With DFT (r2SCAN), we obtain for Sc2O3 (C2/m) a shortest Sc nearest-neighbor distance of 1.998 Å.